Compound & Space group & System & Method & Remark & Result \\
\hline
polar orthorhombic (Pca21) ZrO2 with Lu on 6.25% of the cation sites and compensating vacancies on 1.56% of the O sites & - & (001) film at +2% biaxial strain, one quasi-random Zr30Lu2O63 cell, single domain, axis 1 the long one and 3 along the polarization as counted from fluorite & DFT-r2SCAN & not checked against measurements & e33 piezoelectric coefficient -1.90 C/m2; e31 piezoelectric coefficient -3.02 C/m2; e32 piezoelectric coefficient -2.04 C/m2; e15 piezoelectric coefficient -0.55 C/m2; e24 piezoelectric coefficient 0.51 C/m2 \\
bare Cu(111) & - & (cyclopentadienyl)tris(dimethylamido)hafnium adsorbed on a full inhibitor layer of 3-hexyne (bound by hexyne → C6H9* + ½ H2; 2.7 per nm²), less one molecule per cell,, 1.48 nm² cell & transition-state theory on rev-vdW-DF2//r2SCAN+rVV10 & not checked against measurements; with estimated vibrations & E$_{a}$(molecular desorption, 250 °C) in the Arrhenius rate law 0.73 eV; log10 of the first-order rate constant for molecular desorption in s⁻¹ at 150 °C 10.4; log10 of the first-order rate constant for molecular desorption in s⁻¹ at 250 °C 12.1 \\
indium gallium oxide (amorphous, 2 In per 1 Ga) & - & In atom (bonded to 6 O; 3.47 Å from the defect) at an O vacancy (charge +2; the missing O was bonded to 2 In and 1 Ga; nearest metals Ga at 1.8 Å, In at 2.5 Å, In at 2.6 Å, In at 2.9 Å and In at 3.4 Å) & DFT-r2SCAN & not checked against measurements; a learned potential made the glass; includes a lasting rearrangement of the glass; without the cell's charged background, about 0.2 eV higher per unit of positive charge; with the core hole its sign may differ & initial-state indium 1s core-electron binding energy minus its mean value in the film without defects 0.56 eV; In 1s binding energy shift without final-state effects, relative to the same atom in the absence of the defect 0.06 eV \\
Σ11 (332)[1-10] symmetric tilt grain boundary in CsCl-type IrAl & - & - & RPBE & not checked against measurements & grain boundary energy 1.108 J m⁻² \\
a 5-layer stack of WSe2 in AbA BaB CbC BcB CbC stacking & - & sites lettered from the bottom, anions in capitals & r2SCAN+rVV10 & not checked against measurements & CBM energy at 0.53 of the distance from Γ to K, referenced to the top-surface vacuum level -3.830 eV; CBM weight on layer 1 from the bottom 4 %; CBM weight on layer 2 from the bottom 14 %; CBM weight on layer 3 from the bottom 33 %; CBM weight on layer 4 from the bottom 35 %; CBM weight on layer 5 from the bottom 14 % \\
bare amorphous InGaZnO4 & - & N atom (bonded to 2 C and Zr, and to Ga of the surface) of intact adsorbed Zr(NMe2)4, coverage 0.86 per nm² & PBEsol ΔSCF on r2SCAN+rVV10 geometries & its lab check passed, but had no case like this; one small patch, and a learned potential made the glass; partly dissociated, with a bond stretched by over 18% & nitrogen 1s ionisation energy referred to the adsorbate-free surface's vacuum level after calibration against a single measured line 404.12 eV \\
wz-ZnO with a cation-site Mg concentration of 33.3% & - & 0 GPa, Zn$_{32}$Mg$_{16}$O$_{48}$ quasirandom supercell, single configuration, one polar domain & r2SCAN+rVV10 & not checked against measurements & e33 piezoelectric coefficient 1.45 C/m2; e31 piezoelectric coefficient -0.66 C/m2; e15 piezoelectric coefficient -0.49 C/m2; e$_{31}$,f -1.47 C/m2 \\
AlN & P6$_{3}$mc, #186 & cleavage fracture on a (10$\bar{1}$0) plane decorated with As_N substitutional defects, wurtzite-type, 1 As per 4 planar primitive cells (1.62 at./nm²), electrically neutral cell, fracture through the 1.79 Å gap between atomic planes, Al and N in the outermost layer of each face & r2SCAN+rVV10 on r2SCAN geometries & not checked against measurements; may depend on the slab's thickness & change in relaxed work of separation per As atom (bulk-to-surface segregation energy, negative if embrittling) -3.89 eV; change in relaxed work of separation ΔW$_{sep}$/W$_{sep}$,0 relative to the pure crystal -19.3 %; Griffith work of fracture after relaxation (both fracture surfaces together) 4.23 J m⁻² \\
Ti$_{2}$Ag & I4/mmm, #139 & - & PBEsol + Boltzmann transport with electron-phonon scattering & the same calculation in r2SCAN missed its lab check on Hall coefficients for a constant mean free path & ordinary R$_{H}$ (B ∥ a, B → 0, 295 K) 1.80 ×10⁻¹⁰ m³/C; low-field ordinary R$_{H}$ (295 K, H ∥ c) 1.96 ×10⁻¹⁰ m³/C; ordinary Hall effect (OHE) coefficient averaged over orientations at 295 K (weak field, negative for electrons) 1.85 ×10⁻¹⁰ m³/C; phonon-limited Hall mobility at 295 K from direction-averaged transport coefficients 7.3 cm²/Vs \\
alpha-Al$_{2}$O$_{3}$ & - & Cu atom occupying an Al lattice site, charge state -2, off-center Cu, free-carrier scattering neglected, defect concentration 1×10²⁰ cm⁻³, directionally averaged & r2SCAN + T-matrix and Boltzmann transport & this method missed its lab check on dopants that give free carriers; the defect's scattering is probably a little low; may not be converged in the phonon mesh & phonon thermal conductivity at 200 K 45.5 W/m-K; phonon thermal conductivity at 400 K 21.3 W/m-K; phonon thermal conductivity at 600 K 14.7 W/m-K \\
NH$_{2}$/NH-terminated amorphous Si$_{3}$N$_{4}$ (4.3 NH$_{2}$/nm², 4.3 NH/nm²) & - & inhibitor layer of chlorotrimethylsilane (bound by SiMe3Cl + H* → SiC3H9* + HCl), 1.16 nm² of surface per supercell & HSE06-D3(BJ)//r2SCAN+rVV10 & r2SCAN+rVV10 missed its lab check on layers' densities and losses; one patch of a glass that a learned potential made; the full layer is unfavourable at 200 °C and 100 Pa; the slab has a lower form; this layer may not form & coverage-dependent reaction energy per added molecule (1.7 to 2.6 molecules per nm²) 0.43 eV; coverage-dependent reaction energy per added molecule (2.6 to 3.4 molecules per nm²) 0.99 eV \\
splitting of the Ge-Ge bond by HF under aqueous conditions in the GeH$_{2}$F-GeH$_{3}$ cluster representing germanium & - & 3 extra explicit H2O, [etchant] = 1 M, associative pathway & LC-ωPBE-D3(BJ)/SMD//B3LYP-D4 & this method missed its lab check & G(reactant complex) − G(separated reactants) at 25 °C 26.6 kJ/mol; Gibbs energy of the addition intermediate at 25 °C measured from the isolated reactants 45.4 kJ/mol; G$_{rel}$(TS2) for Ge-Ge scission and H transfer (T = 25 °C, isolated reactants = 0) 148.8 kJ/mol; ΔG of the product complex vs. separated reactants (25 °C) 17.3 kJ/mol \\